Relaxed structures from a DFT study of the reaction O-H* + VCp2 → O-V(C5H5)* + CpH (first ligand exchange) on α-cristobalite SiO2(101) with 4.9 single silanols per nm²

They can include metastable forms and reference structures, such as a clean host or a free molecule. Learned potentials proposed many of the starting structures, and made any amorphous part.

A slab (C10H26O64Si32V, net moment 1 μB), relaxed in r2SCAN+rVV10 with the first 40 atoms held:
133
Lattice="12.8567 0 0 -2.0524 12.6918 0 0 0 27.5" pbc="T T F"
H 7.08 2.814 6
H 3.353 5.987 6
H -0.375 9.16 6
H 8.755 12.333 6
H 1.73 0.184 6.474
H 10.859 3.357 6.474
H 7.132 6.53 6.474
H 3.405 9.703 6.474
O 5.86 1.102 7.332
O 2.133 4.275 7.332
O 11.262 7.448 7.332
O 7.535 10.621 7.332
Si 6.589 2.542 7.355
Si 2.862 5.715 7.355
Si -0.866 8.888 7.355
Si 8.264 12.061 7.355
Si 2.254 0.295 7.843
O 9.267 0.518 7.773
Si 11.383 3.467 7.843
O 5.539 3.691 7.773
Si 7.656 6.64 7.843
O 1.812 6.864 7.773
Si 3.929 9.813 7.843
O 10.941 10.037 7.773
O 0 2.816 7.898
O 9.129 5.989 7.898
O 5.402 9.162 7.898
O 1.675 12.335 7.898
Si 5.232 0.017 8.345
O 2.383 1.84 8.29
Si 1.505 3.19 8.345
O 11.512 5.013 8.29
Si 10.634 6.363 8.345
O 7.785 8.186 8.29
Si 6.907 9.536 8.345
O 4.058 11.358 8.29
O 7.806 2.577 8.414
O 4.078 5.75 8.414
O 0.351 8.923 8.414
O 9.481 12.096 8.414
Si 9.103 1.72 8.843
Si 5.381 4.895 8.849
O 10.409 2.672 8.866
O 6.681 5.851 8.862
Si 1.649 8.066 8.858
O 2.954 9.019 8.863
Si 10.775 11.238 8.853
O -0.774 12.188 8.865
O 5.258 0.623 9.841
O 1.54 3.788 9.846
O 10.671 7.01 9.82
O 6.936 10.178 9.822
O 8.876 1.14 10.33
O 5.216 4.324 10.349
O 1.453 7.513 10.364
O 10.532 10.684 10.35
O 9.236 5.304 11.197
O 5.469 8.515 11.223
Si 4.606 0.388 11.297
O 0.115 2.105 11.282
Si 0.901 3.522 11.302
Si 10.006 6.73 11.255
Si 6.265 9.924 11.261
O 1.728 11.686 11.293
O 3.62 1.623 11.625
O -0.121 4.731 11.631
O 8.968 7.912 11.608
O 5.252 11.132 11.599
Si 9.39 1.331 11.847
Si 5.695 4.555 11.878
Si 1.926 7.699 11.905
Si 11.037 10.832 11.881
O 10.847 0.666 12.03
O -0.347 10.199 12.016
O 7.163 3.933 12.146
O 3.405 7.092 12.116
O 9.54 2.894 12.236
Si 8.721 4.283 12.349
O 5.807 6.12 12.252
O 2.019 9.254 12.336
O -1.704 12.379 12.346
O 5.765 0.371 12.428
Si 12.373 1.073 12.377
O 2.043 3.517 12.447
O 11.164 6.726 12.383
Si 4.946 7.483 12.365
O 7.429 9.917 12.384
Si 1.167 10.626 12.392
Si 8.734 9.039 12.75
O 8.347 0.589 12.828
Si 3.417 2.733 12.794
O 4.641 3.79 12.826
Si -0.37 5.87 12.754
O 0.893 6.874 12.841
O 10.013 10.022 12.839
Si 5.062 12.234 12.774
O 12.512 1.843 13.802
O 8.975 4.977 13.806
O 5.126 8.171 13.829
O 1.326 11.233 13.885
H 1.105 12.157 14.048
H 9.896 4.979 14.11
O 3.285 1.991 14.228
H 6.42 2.226 14.171
O -0.741 5.159 14.175
H 6.032 8.244 14.158
O 8.377 8.318 14.165
O 4.99 11.53 14.229
H 8.711 7.425 14.299
H 4.593 10.654 14.278
H -0.319 4.31 14.356
H 12.027 1.508 14.566
H 9.991 2.418 14.587
H 4.041 2.065 14.828
C 6.274 2.339 15.235
H 7.395 12.561 15.285
C 9.946 2.028 15.593
H 6.751 4.493 15.561
H 5.73 0.274 15.899
C 9.653 0.684 15.963
C 6.452 3.541 15.973
C 5.904 1.309 16.152
V 7.976 2.025 16.645
C 10.082 2.795 16.785
H 10.3 3.851 16.84
C 6.2 3.256 17.34
C 9.608 0.626 17.38
C 5.863 1.883 17.453
C 9.872 1.925 17.888
H 7.345 12.438 17.969
H 6.259 3.963 18.155
H 5.617 1.363 18.366
H 9.908 2.203 18.93

A slab (C10H26O64Si32V, net moment 3 μB), relaxed in r2SCAN+rVV10 with the first 40 atoms held:
133
Lattice="12.8567 0 0 -2.0524 12.6918 0 0 0 27.5" pbc="T T F"
H 7.08 2.814 6
H 3.353 5.987 6
H -0.375 9.16 6
H 8.755 12.333 6
H 1.73 0.184 6.474
H 10.859 3.357 6.474
H 7.132 6.53 6.474
H 3.405 9.703 6.474
O 5.86 1.102 7.332
O 2.133 4.275 7.332
O 11.262 7.448 7.332
O 7.535 10.621 7.332
Si 6.589 2.542 7.355
Si 2.862 5.715 7.355
Si -0.866 8.888 7.355
Si 8.264 12.061 7.355
Si 2.254 0.295 7.843
O 9.267 0.518 7.773
Si 11.383 3.467 7.843
O 5.539 3.691 7.773
Si 7.656 6.64 7.843
O 1.812 6.864 7.773
Si 3.929 9.813 7.843
O 10.941 10.037 7.773
O 0 2.816 7.898
O 9.129 5.989 7.898
O 5.402 9.162 7.898
O 1.675 12.335 7.898
Si 5.232 0.017 8.345
O 2.383 1.84 8.29
Si 1.505 3.19 8.345
O 11.512 5.013 8.29
Si 10.634 6.363 8.345
O 7.785 8.186 8.29
Si 6.907 9.536 8.345
O 4.058 11.358 8.29
O 7.806 2.577 8.414
O 4.078 5.75 8.414
O 0.351 8.923 8.414
O 9.481 12.096 8.414
Si 9.104 1.72 8.843
Si 5.381 4.895 8.849
O 10.408 2.672 8.866
O 6.681 5.851 8.862
Si 1.649 8.066 8.858
O 2.954 9.019 8.863
Si 10.775 11.238 8.853
O -0.774 12.188 8.865
O 5.258 0.624 9.841
O 1.541 3.789 9.845
O 10.669 7.008 9.821
O 6.935 10.179 9.821
O 8.879 1.138 10.33
O 5.216 4.323 10.349
O 10.532 10.682 10.349
O 1.453 7.512 10.364
O 9.234 5.305 11.202
O 5.472 8.513 11.223
Si 4.606 0.387 11.296
O 0.114 2.106 11.279
Si 0.9 3.522 11.301
Si 10.006 6.73 11.258
Si 6.265 9.924 11.261
O 1.729 11.685 11.292
O 3.619 1.622 11.626
O -0.122 4.731 11.63
O 8.969 7.913 11.613
O 5.25 11.13 11.601
Si 9.392 1.33 11.847
Si 5.695 4.554 11.877
Si 1.927 7.698 11.905
Si 11.039 10.832 11.879
O 10.849 0.666 12.033
O -0.346 10.197 12.013
O 7.163 3.93 12.145
O 3.407 7.091 12.115
O 9.541 2.893 12.235
O 5.809 6.118 12.252
O 2.02 9.253 12.335
O -1.699 12.38 12.339
O 5.765 0.372 12.427
Si 12.376 1.073 12.375
O 2.042 3.518 12.446
Si 8.72 4.281 12.352
O 11.164 6.726 12.386
Si 4.948 7.481 12.365
O 7.43 9.921 12.382
Si 1.167 10.624 12.39
O 8.348 0.588 12.826
Si 3.416 2.733 12.793
O 4.641 3.789 12.825
Si -0.369 5.87 12.755
O 0.895 6.873 12.841
Si 8.734 9.043 12.751
O 10.014 10.026 12.839
Si 5.061 12.234 12.774
O 12.523 1.84 13.8
O 8.972 4.968 13.812
O 5.127 8.169 13.829
O 1.323 11.231 13.884
H 1.102 12.155 14.047
H 9.892 4.973 14.116
O 3.283 1.992 14.228
H 6.41 2.221 14.171
O -0.739 5.159 14.176
H 6.033 8.245 14.158
O 8.374 8.329 14.169
O 4.99 11.533 14.23
H 8.719 7.441 14.314
H 4.592 10.657 14.283
H -0.31 4.315 14.361
H 12.046 1.503 14.568
H 10.043 2.502 14.602
H 4.038 2.07 14.83
C 6.268 2.347 15.234
H 7.437 12.632 15.234
H 6.735 4.507 15.529
C 9.99 2.09 15.598
H 5.745 0.288 15.924
C 9.693 0.739 15.932
C 6.447 3.558 15.955
C 5.912 1.327 16.165
V 7.998 2.058 16.638
C 10.123 2.826 16.808
H 10.341 3.881 16.889
C 9.638 0.646 17.347
C 6.21 3.288 17.327
C 5.88 1.913 17.457
C 9.902 1.932 17.887
H 7.371 12.444 17.913
H 6.269 4.004 18.133
H 5.647 1.401 18.379
H 9.932 2.187 18.935

A slab (C10H26O64Si32V, net moment 1 μB), relaxed in r2SCAN+rVV10 with the first 40 atoms held:
133
Lattice="12.8567 0 0 -2.0524 12.6918 0 0 0 27.5" pbc="T T F"
H 7.08 2.814 6
H 3.353 5.987 6
H -0.375 9.16 6
H 8.755 12.333 6
H 1.73 0.184 6.474
H 10.859 3.357 6.474
H 7.132 6.53 6.474
H 3.405 9.703 6.474
O 5.86 1.102 7.332
O 2.133 4.275 7.332
O 11.262 7.448 7.332
O 7.535 10.621 7.332
Si 6.589 2.542 7.355
Si 2.862 5.715 7.355
Si -0.866 8.888 7.355
Si 8.264 12.061 7.355
Si 2.254 0.295 7.843
O 9.267 0.518 7.773
Si 11.383 3.467 7.843
O 5.539 3.691 7.773
Si 7.656 6.64 7.843
O 1.812 6.864 7.773
Si 3.929 9.813 7.843
O 10.941 10.037 7.773
O 0 2.816 7.898
O 9.129 5.989 7.898
O 5.402 9.162 7.898
O 1.675 12.335 7.898
Si 5.232 0.017 8.345
O 2.383 1.84 8.29
Si 1.505 3.19 8.345
O 11.512 5.013 8.29
Si 10.634 6.363 8.345
O 7.785 8.186 8.29
Si 6.907 9.536 8.345
O 4.058 11.358 8.29
O 7.806 2.577 8.414
O 4.078 5.75 8.414
O 0.351 8.923 8.414
O 9.481 12.096 8.414
Si 5.38 4.896 8.849
Si 10.775 11.237 8.85
Si 9.107 1.72 8.851
O 10.408 2.677 8.863
O 6.682 5.85 8.862
Si 1.649 8.065 8.853
O 2.952 9.02 8.865
O -0.774 12.187 8.866
O 1.533 3.821 9.827
O 10.666 7.003 9.823
O 6.949 10.183 9.818
O 5.222 0.617 9.85
O 1.45 7.488 10.349
O 10.534 10.659 10.338
O 8.925 1.154 10.352
O 5.206 4.334 10.351
O 0.111 2.112 11.227
O 9.222 5.315 11.222
O 5.464 8.521 11.199
Si 6.267 9.927 11.25
Si 4.608 0.404 11.333
Si 0.869 3.543 11.267
Si 9.999 6.737 11.261
O 1.73 11.699 11.354
O -0.172 4.734 11.603
O 8.97 7.929 11.604
O 5.254 11.135 11.579
O 3.635 1.639 11.698
Si 9.413 1.351 11.883
Si 5.682 4.571 11.88
Si 1.928 7.671 11.885
Si 11.043 10.823 11.864
O -0.35 10.163 12.016
O 10.885 0.738 12.12
O 7.144 3.937 12.142
O 3.412 7.078 12.101
O 9.52 2.913 12.284
O 5.821 6.137 12.251
Si 4.949 7.492 12.345
O 2.021 9.228 12.307
O -1.665 12.378 12.275
O 5.797 0.386 12.428
Si 12.439 1.082 12.37
O 2.012 3.57 12.405
Si 8.697 4.296 12.374
O 11.159 6.746 12.39
O 7.42 9.919 12.383
Si 1.162 10.597 12.39
Si -0.386 5.866 12.743
Si 8.733 9.052 12.749
O 8.372 0.566 12.831
Si 3.374 2.795 12.811
O 4.609 3.838 12.829
O 0.895 6.851 12.827
O 10.008 10.044 12.836
Si 5.078 12.223 12.769
O -0.203 1.775 13.829
O 8.923 5.006 13.828
O 5.127 8.208 13.802
O 1.294 11.271 13.861
H 6.52 2.279 14.025
H 0.67 1.678 14.231
H 9.823 4.942 14.178
O -0.741 5.154 14.166
H 6.029 8.224 14.151
O 8.383 8.326 14.164
H 4.796 10.523 14.18
O 4.963 11.473 14.199
O 3.073 2.194 14.281
H -0.34 4.295 14.337
H 8.704 7.425 14.285
H 1.085 10.741 14.631
H 3.828 1.951 14.838
H 10.036 1.167 14.965
C 6.258 2.38 15.066
H 6.798 4.497 15.497
H 5.527 0.336 15.598
C 6.401 3.555 15.846
C 5.713 1.358 15.898
C 9.768 1.247 16.007
H 6.85 11.932 16.442
H 10.365 3.334 16.522
V 7.729 1.938 16.704
C 9.179 0.223 16.794
C 9.942 2.389 16.829
C 5.531 1.909 17.198
C 5.958 3.264 17.164
H 5.943 3.954 17.994
C 8.994 0.732 18.109
H 5.138 1.389 18.059
C 9.463 2.074 18.13
H 8.572 0.195 18.945
H 9.46 2.736 18.983

A slab (C10H26O64Si32V, net moment 3 μB), relaxed in r2SCAN+rVV10 with the first 40 atoms held:
133
Lattice="12.8567 0 0 -2.0524 12.6918 0 0 0 27.5" pbc="T T F"
H 7.08 2.814 6
H 3.353 5.987 6
H -0.375 9.16 6
H 8.755 12.333 6
H 1.73 0.184 6.474
H 10.859 3.357 6.474
H 7.132 6.53 6.474
H 3.405 9.703 6.474
O 5.86 1.102 7.332
O 2.133 4.275 7.332
O 11.262 7.448 7.332
O 7.535 10.621 7.332
Si 6.589 2.542 7.355
Si 2.862 5.715 7.355
Si -0.866 8.888 7.355
Si 8.264 12.061 7.355
Si 2.254 0.295 7.843
O 9.267 0.518 7.773
Si 11.383 3.467 7.843
O 5.539 3.691 7.773
Si 7.656 6.64 7.843
O 1.812 6.864 7.773
Si 3.929 9.813 7.843
O 10.941 10.037 7.773
O 0 2.816 7.898
O 9.129 5.989 7.898
O 5.402 9.162 7.898
O 1.675 12.335 7.898
Si 5.232 0.017 8.345
O 2.383 1.84 8.29
Si 1.505 3.19 8.345
O 11.512 5.013 8.29
Si 10.634 6.363 8.345
O 7.785 8.186 8.29
Si 6.907 9.536 8.345
O 4.058 11.358 8.29
O 7.806 2.577 8.414
O 4.078 5.75 8.414
O 0.351 8.923 8.414
O 9.481 12.096 8.414
Si 5.381 4.896 8.848
Si 10.775 11.237 8.849
Si 9.108 1.72 8.852
O 10.408 2.677 8.863
O 6.681 5.85 8.862
Si 1.649 8.065 8.853
O 2.952 9.02 8.864
O -0.774 12.187 8.866
O 1.531 3.825 9.826
O 10.665 7.003 9.823
O 6.948 10.181 9.819
O 5.221 0.617 9.85
O 1.451 7.488 10.349
O 10.533 10.656 10.336
O 8.931 1.156 10.355
O 5.207 4.333 10.35
O 0.105 2.115 11.22
O 9.208 5.324 11.221
O 5.454 8.531 11.206
Si 4.605 0.406 11.331
Si 0.863 3.547 11.264
Si 9.992 6.741 11.259
Si 6.264 9.933 11.251
O 1.726 11.702 11.354
O -0.178 4.738 11.601
O 8.966 7.938 11.597
O 5.259 11.148 11.575
O 3.634 1.645 11.694
Si 9.414 1.359 11.888
Si 5.677 4.575 11.88
Si 1.923 7.673 11.887
Si 11.04 10.824 11.861
O -0.355 10.164 12.019
O 10.885 0.749 12.134
O 3.407 7.08 12.11
O 7.136 3.939 12.153
O 5.817 6.143 12.244
O 9.519 2.925 12.28
Si 4.944 7.496 12.35
O 2.017 9.232 12.304
O -1.666 12.38 12.266
O 5.793 0.389 12.428
Si 12.442 1.087 12.37
O 2.005 3.573 12.402
Si 8.689 4.304 12.376
O 11.151 6.747 12.389
O 7.416 9.922 12.386
Si 1.158 10.6 12.39
Si -0.393 5.869 12.742
Si 8.73 9.055 12.747
O 8.369 0.58 12.835
Si 3.368 2.8 12.806
O 4.599 3.847 12.828
O 0.888 6.855 12.826
O 10.004 10.049 12.836
Si 5.078 12.233 12.768
O -0.178 1.778 13.824
O 8.918 5.016 13.829
O 5.126 8.203 13.809
O 1.29 11.275 13.859
H 6.409 2.248 14.033
H 0.702 1.691 14.213
H 9.819 4.959 14.18
O -0.754 5.162 14.166
H 6.029 8.226 14.154
O 8.387 8.321 14.16
H 4.78 10.539 14.186
O 4.974 11.483 14.198
O 3.062 2.195 14.275
H 8.697 7.415 14.269
H -0.34 4.313 14.359
H 1.048 10.758 14.629
H 3.815 1.942 14.83
H 10.135 2.348 14.869
C 6.175 2.355 15.079
H 6.608 4.509 15.455
H 7.325 12.538 15.475
H 5.585 0.285 15.675
C 6.281 3.552 15.835
C 5.724 1.321 15.95
C 9.877 1.987 15.854
C 9.492 0.66 16.175
V 7.757 2.036 16.644
C 9.867 2.751 17.05
H 10.11 3.8 17.137
C 5.565 1.885 17.245
C 5.909 3.26 17.172
C 9.244 0.603 17.571
H 5.892 3.961 17.993
H 5.244 1.357 18.131
C 9.475 1.896 18.113
H 6.875 12.423 18.123
H 9.368 2.179 19.149

A slab (C10H26O64Si32V, net moment 1 μB), relaxed in r2SCAN+rVV10 with the first 40 atoms held:
133
Lattice="12.8567 0 0 -2.0524 12.6918 0 0 0 27.5" pbc="T T F"
H 7.08 2.814 6
H 3.353 5.987 6
H -0.375 9.16 6
H 8.755 12.333 6
H 1.73 0.184 6.474
H 10.859 3.357 6.474
H 7.132 6.53 6.474
H 3.405 9.703 6.474
O 5.86 1.102 7.332
O 2.133 4.275 7.332
O 11.262 7.448 7.332
O 7.535 10.621 7.332
Si 6.589 2.542 7.355
Si 2.862 5.715 7.355
Si -0.866 8.888 7.355
Si 8.264 12.061 7.355
Si 2.254 0.295 7.843
O 9.267 0.518 7.773
Si 11.383 3.467 7.843
O 5.539 3.691 7.773
Si 7.656 6.64 7.843
O 1.812 6.864 7.773
Si 3.929 9.813 7.843
O 10.941 10.037 7.773
O 0 2.816 7.898
O 9.129 5.989 7.898
O 5.402 9.162 7.898
O 1.675 12.335 7.898
Si 5.232 0.017 8.345
O 2.383 1.84 8.29
Si 1.505 3.19 8.345
O 11.512 5.013 8.29
Si 10.634 6.363 8.345
O 7.785 8.186 8.29
Si 6.907 9.536 8.345
O 4.058 11.358 8.29
O 7.806 2.577 8.414
O 4.078 5.75 8.414
O 0.351 8.923 8.414
O 9.481 12.096 8.414
Si 5.374 4.893 8.847
Si 9.105 1.72 8.853
O 10.408 2.675 8.864
O 6.682 5.843 8.864
Si 1.652 8.065 8.852
O 2.953 9.022 8.863
Si 10.778 11.237 8.856
O -0.775 12.191 8.865
O 5.234 0.648 9.831
O 1.539 3.814 9.829
O 10.675 6.98 9.835
O 6.948 10.182 9.819
O 5.14 4.331 10.34
O 1.473 7.487 10.349
O 8.906 1.167 10.36
O 10.564 10.675 10.357
O 5.497 8.498 11.209
Si 4.577 0.419 11.287
O 0.059 2.17 11.263
Si 0.881 3.569 11.274
O 9.214 5.333 11.269
Si 10.018 6.739 11.284
Si 6.274 9.918 11.254
O 1.726 11.702 11.279
O 3.581 1.638 11.639
O -0.128 4.791 11.593
O 9.002 7.951 11.602
O 5.249 11.119 11.583
Si 9.376 1.349 11.898
Si 5.657 4.529 11.858
Si 1.957 7.713 11.879
Si 11.045 10.857 11.894
O 7.119 3.867 12.012
O 10.851 0.742 12.125
O 3.43 7.103 12.127
O -0.341 10.232 12.095
O 5.814 6.091 12.249
O 2.059 9.279 12.247
O 9.473 2.908 12.332
O -1.703 12.417 12.304
O 5.755 0.408 12.396
Si 12.402 1.118 12.389
O 2.024 3.574 12.411
Si 8.635 4.291 12.362
O 11.173 6.74 12.421
Si 4.98 7.47 12.358
O 7.428 9.928 12.388
Si 1.193 10.637 12.385
Si -0.336 5.901 12.746
Si 5.015 12.227 12.743
O 8.333 0.542 12.836
Si 3.373 2.761 12.798
O 4.627 3.778 12.843
O 0.907 6.93 12.83
Si 8.744 9.059 12.757
O 10.005 10.067 12.852
O 8.775 5.054 13.797
O 5.207 8.179 13.811
O -0.147 1.725 13.867
O 1.309 11.264 13.875
H -0.241 2.673 14.019
O -0.497 5.043 14.123
H 8.683 7.381 14.231
H 6.111 8.153 14.155
O 8.391 8.298 14.152
H 4.934 10.539 14.205
H 2.188 11.478 14.205
O 4.718 11.478 14.156
O 3.249 2.112 14.271
H 2.485 1.553 14.439
H 7.79 11.65 14.408
H 10.418 2.83 14.584
H 8.811 4.497 14.588
H -0.869 5.462 14.901
H 7.84 2.248 15.118
C 8.03 11.652 15.461
H 10.2 12.167 15.468
C 9.972 2.785 15.564
C 8.604 2.483 15.846
C 9.303 11.928 16.022
H 6.066 11.211 16.424
C 7.119 11.423 16.527
V 9.911 0.846 16.676
C 10.644 2.975 16.803
H 11.694 3.198 16.928
C 8.444 2.483 17.257
C 9.183 11.875 17.434
C 7.832 11.561 17.748
H 7.527 2.278 17.787
C 9.699 2.784 17.845
H 9.977 12.047 18.146
H 7.42 11.448 18.74
H 9.902 2.85 18.904

A slab (C10H26O64Si32V, net moment 3 μB), relaxed in r2SCAN+rVV10 with the first 40 atoms held:
133
Lattice="12.8567 0 0 -2.0524 12.6918 0 0 0 27.5" pbc="T T F"
H 7.08 2.814 6
H 3.353 5.987 6
H -0.375 9.16 6
H 8.755 12.333 6
H 1.73 0.184 6.474
H 10.859 3.357 6.474
H 7.132 6.53 6.474
H 3.405 9.703 6.474
O 5.86 1.102 7.332
O 2.133 4.275 7.332
O 11.262 7.448 7.332
O 7.535 10.621 7.332
Si 6.589 2.542 7.355
Si 2.862 5.715 7.355
Si -0.866 8.888 7.355
Si 8.264 12.061 7.355
Si 2.254 0.295 7.843
O 9.267 0.518 7.773
Si 11.383 3.467 7.843
O 5.539 3.691 7.773
Si 7.656 6.64 7.843
O 1.812 6.864 7.773
Si 3.929 9.813 7.843
O 10.941 10.037 7.773
O 0 2.816 7.898
O 9.129 5.989 7.898
O 5.402 9.162 7.898
O 1.675 12.335 7.898
Si 5.232 0.017 8.345
O 2.383 1.84 8.29
Si 1.505 3.19 8.345
O 11.512 5.013 8.29
Si 10.634 6.363 8.345
O 7.785 8.186 8.29
Si 6.907 9.536 8.345
O 4.058 11.358 8.29
O 7.806 2.577 8.414
O 4.078 5.75 8.414
O 0.351 8.923 8.414
O 9.481 12.096 8.414
Si 5.374 4.893 8.847
Si 9.105 1.721 8.854
O 10.408 2.675 8.864
O 6.682 5.843 8.864
Si 1.652 8.065 8.852
O 2.953 9.022 8.863
Si 10.777 11.237 8.856
O -0.775 12.191 8.865
O 5.235 0.648 9.832
O 1.54 3.815 9.828
O 10.676 6.979 9.836
O 6.947 10.182 9.82
O 5.141 4.33 10.339
O 1.474 7.486 10.349
O 8.91 1.169 10.361
O 10.564 10.673 10.356
O 5.498 8.496 11.21
Si 4.578 0.418 11.287
O 0.063 2.17 11.262
Si 0.882 3.57 11.273
O 9.214 5.333 11.268
Si 10.018 6.738 11.284
Si 6.274 9.917 11.255
O 1.726 11.702 11.279
O 3.583 1.637 11.639
O -0.129 4.789 11.593
O 9.002 7.951 11.601
O 5.249 11.117 11.587
Si 9.379 1.351 11.901
Si 5.658 4.527 11.858
Si 1.958 7.712 11.879
Si 11.046 10.855 11.893
O 7.121 3.865 12.011
O 10.855 0.745 12.13
O 3.431 7.102 12.128
O -0.34 10.229 12.092
O 5.814 6.089 12.249
O 2.06 9.278 12.246
O 9.475 2.909 12.337
O -1.701 12.415 12.301
O 5.756 0.407 12.396
Si 12.407 1.117 12.389
O 2.027 3.576 12.409
Si 8.635 4.292 12.363
O 11.173 6.739 12.421
Si 4.981 7.468 12.359
O 7.429 9.927 12.388
Si 1.192 10.635 12.384
Si -0.335 5.901 12.745
Si 5.017 12.227 12.744
O 8.335 0.542 12.837
Si 3.375 2.761 12.798
O 4.629 3.776 12.844
O 0.907 6.93 12.829
Si 8.745 9.058 12.757
O 10.006 10.065 12.852
O 8.771 5.059 13.796
O 5.208 8.176 13.812
O -0.13 1.723 13.866
O 1.305 11.261 13.874
H -0.225 2.671 14.019
O -0.494 5.041 14.122
H 8.683 7.378 14.229
H 6.113 8.15 14.156
O 8.392 8.296 14.152
H 4.939 10.544 14.213
H 2.182 11.485 14.205
O 4.721 11.483 14.16
O 3.246 2.111 14.271
H 2.47 1.569 14.437
H 7.762 11.625 14.4
H 10.465 2.873 14.604
H 8.808 4.504 14.589
H -0.841 5.467 14.909
H 7.887 2.24 15.07
C 8.025 11.625 15.448
H 10.198 12.128 15.409
C 9.996 2.809 15.573
C 8.631 2.479 15.818
C 9.311 11.898 15.98
H 6.08 11.195 16.456
C 7.138 11.399 16.534
V 9.936 0.833 16.66
C 10.637 2.987 16.828
H 11.68 3.223 16.98
C 8.437 2.454 17.224
C 9.219 11.844 17.395
H 7.51 2.228 17.729
C 7.877 11.533 17.738
C 9.673 2.765 17.846
H 10.029 12.013 18.09
H 7.486 11.425 18.738
H 9.851 2.821 18.909

A slab (C10H26O64Si32V, net moment 3 μB), relaxed in r2SCAN+rVV10 with the first 40 atoms held:
133
Lattice="12.8567 0 0 -2.0524 12.6918 0 0 0 27.5" pbc="T T F"
H 7.08 2.814 6
H 3.353 5.987 6
H -0.375 9.16 6
H 8.755 12.333 6
H 1.73 0.184 6.474
H 10.859 3.357 6.474
H 7.132 6.53 6.474
H 3.405 9.703 6.474
O 5.86 1.102 7.332
O 2.133 4.275 7.332
O 11.262 7.448 7.332
O 7.535 10.621 7.332
Si 6.589 2.542 7.355
Si 2.862 5.715 7.355
Si -0.866 8.888 7.355
Si 8.264 12.061 7.355
Si 2.254 0.294 7.843
O 9.266 0.518 7.774
Si 11.383 3.467 7.843
O 5.539 3.691 7.774
Si 7.656 6.64 7.843
O 1.812 6.864 7.774
Si 3.929 9.813 7.843
O 10.942 10.037 7.774
O 0 2.816 7.898
O 9.129 5.989 7.898
O 5.402 9.162 7.898
O 1.675 12.335 7.898
Si 5.232 0.017 8.345
O 2.383 1.84 8.29
Si 1.505 3.19 8.345
O 11.512 5.013 8.29
Si 10.634 6.363 8.345
O 7.785 8.186 8.29
Si 6.907 9.536 8.345
O 4.058 11.358 8.29
O 7.806 2.577 8.414
O 4.078 5.75 8.414
O 0.351 8.923 8.414
O 9.48 12.096 8.414
Si 9.102 1.722 8.843
O 10.41 2.669 8.866
Si 5.378 4.892 8.851
O 6.679 5.85 8.864
Si 1.646 8.064 8.85
O 2.954 9.013 8.866
Si 10.781 11.239 8.854
O -0.773 12.193 8.864
O 5.255 0.647 9.831
O 1.56 3.814 9.83
O 10.679 7.013 9.818
O 6.925 10.137 9.848
O 8.864 1.154 10.333
O 5.203 4.31 10.347
O 1.407 7.482 10.337
O 10.591 10.684 10.359
O 9.275 5.295 11.203
Si 4.631 0.369 11.291
O 0.176 2.115 11.268
Si 0.943 3.54 11.291
Si 10.037 6.723 11.263
O 5.498 8.508 11.337
Si 6.318 9.902 11.325
O 1.839 11.62 11.267
O -0.102 4.724 11.628
O 8.997 7.9 11.628
O 3.591 1.548 11.663
O 5.331 11.123 11.693
Si 9.434 1.343 11.83
O 10.898 0.678 11.932
Si 5.713 4.499 11.872
Si 1.942 7.635 11.855
Si -1.754 10.853 11.887
O 3.41 6.974 11.974
O 7.196 3.895 12.076
O -0.277 10.235 12.068
O 9.587 2.896 12.247
Si 12.406 1.089 12.347
Si 8.739 4.268 12.341
O 5.808 6.059 12.282
O 2.086 9.188 12.277
O -1.66 12.402 12.343
O 5.809 0.398 12.396
O 2.105 3.557 12.411
O 11.205 6.726 12.38
Si 4.918 7.404 12.362
O 7.503 9.888 12.428
Si 1.267 10.578 12.374
O 8.424 0.584 12.838
Si 3.429 2.7 12.799
O 4.694 3.705 12.833
Si -0.345 5.854 12.76
O 0.93 6.848 12.845
Si 8.827 9.021 12.787
O 10.082 10.04 12.837
Si 5.094 12.284 12.797
O 12.503 1.86 13.779
O 8.923 4.963 13.805
O 5.018 8.072 13.842
O 1.4 11.235 13.856
H 8.313 11.817 13.976
H 9.83 4.991 14.142
O -0.698 5.135 14.178
H 8.52 7.371 14.243
O 8.69 8.319 14.24
H 2.289 11.317 14.221
O 3.311 2.06 14.278
H -0.362 4.237 14.294
O 4.79 11.686 14.275
H 2.847 1.223 14.363
H 12.102 1.402 14.53
H 4.734 7.548 14.594
H 5.517 11.301 14.777
C 8.632 12.212 14.928
H 9.182 1.127 15.327
H 10.415 10.962 15.412
C 10.057 0.581 15.645
H 6.202 9.272 15.564
C 9.748 11.765 15.688
C 6.462 9.623 16.553
C 10.785 0.782 16.849
V 7.859 11.371 16.86
C 9.807 12.543 16.875
H 8.315 8.465 16.981
H 4.875 11.129 17.031
C 7.58 9.183 17.311
C 5.772 10.602 17.322
H 10.559 1.512 17.612
H 10.539 12.442 17.662
C 7.581 9.886 18.543
C 6.467 10.767 18.548
H 8.308 9.78 19.334
H 6.194 11.442 19.345
